Computed values

At the r2SCAN+rVV10 level, a free-standing (-101) film of 8 cation layers cut from monoclinic (P21/c) Hf0.5Zr0.5O2 (Hf and Zr in alternate planes, with 1 × (O added as a peroxide) on each face per 35 Å² cell) (remark: not checked against measurements) shows a ⟨q_Bader⟩ of cations in cation layer 7 (numbered from the higher-E_vac side) of 2.66 e and a ⟨q_Bader⟩ of cations in cation layer 8 (numbered from the higher-E_vac side) of 2.59 e.
At the r2SCAN+rVV10 level, a freestanding (011)-oriented ZrO2 thin film 16 cation layers thick, cut from the ferroelectric orthorhombic Pca2_1 phase (polar c axis, bare surfaces, positive and negative faces defined by the polarization before relaxation) (remark: not checked against measurements; the film left that phase as it relaxed, and what it became depends on the search) shows a layer-averaged cation Bader charge (cation layer 7, numbered from the positive face of the polarisation) of 2.67 e, a layer-averaged cation Bader charge (cation layer 8, numbered from the positive face of the polarisation) of 2.67 e, a layer-averaged cation Bader charge (cation layer 9, numbered from the positive face of the polarisation) of 2.68 e, a layer-averaged cation Bader charge (cation layer 10, numbered from the positive face of the polarisation) of 2.67 e, a layer-averaged cation Bader charge (cation layer 11, numbered from the positive face of the polarisation) of 2.67 e and a layer-averaged cation Bader charge (cation layer 12, numbered from the positive face of the polarisation) of 2.67 e.
According to r2SCAN+rVV10, a freestanding (011)-oriented HfO2 thin film 8 cation layers thick, cut from the ferroelectric orthorhombic Pca2_1 phase (polar axis along c, under +3% biaxial strain, clean surfaces labeled by the as-cut polarization) (remark: not checked against measurements; the film left that phase as it relaxed, and what it became depends on the search) has a layer-averaged cation Bader charge (cation layer 7, numbered from the positive face of the polarisation) of 2.63 e and a layer-averaged cation Bader charge (cation layer 8, numbered from the positive face of the polarisation) of 2.61 e.